Task: estimate the WC result for davemaoite (calcium metasilicate) in Pm-3m, cubic.
Answer: bulk modulus B_0 231 GPa
As measured, it has a bulk modulus of 236 GPa (perovskite, X-ray diffraction compression).